LDA run on RbOH (Cmcm), +1.5% shear strain between [010] and [001] finished: harmonic average of the effective mass of holes over crystal directions = 1.587 m0, strain energy = 0.000 meV atom⁻¹, shearing stress = 0.002 GPa